{"formula": "θ-alumina", "sg": "C2/m", "case": "H-on-O substitution (H(O)) (site 1 of 3), 8.33% H doping", "xc": "HSE06", "calculated largest energy gap near the Fermi level [eV]": 4.596, "calculated energy of the lowest unoccupied state relative to the highest occupied state [eV]": 1.621, "net spin magnetisation per cell [μ_B]": 1, "max. atomic spin moment m_s [μ_B]": 0.090, "measured": "undoped Al2O3 (θ, C2/m): band gap = 7.4 eV"}
{"formula": "Ti9ZnIn2", "sg": "P4/mmm", "case": "neutral Zn on the Ti site (Zn(Ti)) (site 2 of 4), supercell size: 24 atoms", "xc": "r2SCAN", "average outward displacement of the defect's nearest neighbors [Å]": -0.008, "maximum change in position of a host atom [Å]": 0.042}
{"formula": "Y2ScAlO6", "sg": "R-3", "case": "(11-20)-oriented surface, 10.9 Å thick film", "xc": "N12", "remark": "doubtful: it includes the strain energy of another functional's geometry", "γ_surf [J/m2]": 1.16}
{"formula": "ZrNi5Al4", "sg": "P4/mmm", "case": "(110)-oriented surface, 8.2 Å thick film", "xc": "r2SCAN", "γ_surf [J/m2]": 1.69}
{"formula": "Ga2Al2S2Te3Se", "sg": "P1", "xc": "PBEsol", "bulk elastic modulus [GPa]": 27}
{"formula": "Cu2GeTe3", "sg": "P1", "case": "neutral Te-on-Ge antisite (site 3 of 4), 24-atom cell, from the pure elements", "xc": "r2SCAN", "formation enthalpy [eV]": 1.21}
{"formula": "ZrRu3C", "sg": "Pm-3m", "case": "Ta-on-Zr substitution (Ta(Zr)), 1 out of 8", "xc": "r2SCAN", "density of states within about 0.4 eV of the Fermi energy [states/eV per atom]": 0.315}
{"formula": "MgRuRhSi", "sg": "F-43m", "case": "(110)-oriented surface, 6.3 Å thick film", "xc": "r2SCAN+SOC", "E_vac − E_F [eV]": 4.30}
{"formula": "Sr6SeTe5", "sg": "C2/m", "case": "neutral Sr vacancy (V(Sr)) (site 1 of 2), 36-atom cell, chemical potentials of the pure elements", "xc": "HSE06", "remark": "doubtful: it includes the strain energy of another functional's geometry", "formation enthalpy [eV]": 6.79}
{"formula": "Pd4Au5", "sg": "Immm", "case": "(010)-oriented surface, 8.5 Å thick film", "xc": "PBEsol", "E_vac − E_F [eV]": 5.00}
{"formula": "FePt4Ni3", "sg": "I4/mmm", "case": "(100) surface, 3.8 Å film", "xc": "HSEsol", "remark": "doubtful", "spin polarization near the Fermi level [%]": -36.35}
{"formula": "CaBiTe2Br", "sg": "C2/m", "xc": "PBEsol", "harmonic mean of the directional hole effective masses [m₀]": 1.535}
{"formula": "Zr5ZnSb3", "sg": "P63/mcm", "case": "Li-on-Zn substitution (Li(Zn)), 1 out of 4", "xc": "r2SCAN", "ΔE_sub [eV]": 1.14}
{"formula": "FrNa2P", "sg": "Pmmn", "xc": "PBEsol", "E_form [eV/atom]": -0.26}
{"formula": "Sb4O5Br2", "sg": "P21/c", "case": "neutral Sb vacancy (V(Sb)) (3-fold site), 44-atom cell, chemical potentials of the pure elements", "xc": "r2SCAN", "formation enthalpy [eV]": 4.34}
{"formula": "Co3Cu4", "sg": "I4mm", "case": "(100)-oriented surface, 3.7 Å thick film", "xc": "PET-OMat-S (machine-learned potential)", "γ_surf [J/m2]": 1.99}